Simulation summary

Q: What does GGA-PBEsol give for wurtzite AlN with Y on 8.33% of the cation sites ((0001) film at 0% biaxial strain, one quasi-random Al44Y4N48 cell) (remark: the same calculation in r2SCAN+rVV10 missed its lab check)?
A: The electromechanical coupling coefficient k_t² is 10.0 %.